Ag2HgGeTe3S (space group P1)
functional: r2SCANh
calculated minimum direct band gap: 0.87 eV
calculated Eg^SOC: 0.72 eV
theoretical density: 6.33 g cm⁻³
energy above the convex hull of competing phases: 28 meV per atom

LaCrTeO6 (space group P-31c)
functional: r2SCAN
phonon MFP at 50% of cumulative κL at room temperature from the Boltzmann transport equation with r2SCAN: 24.5 nm
four-phonon (4ph) share of scattering among the phonons responsible for heat transport at room temperature from the Peierls–Boltzmann equation in r2SCAN: 4.5 %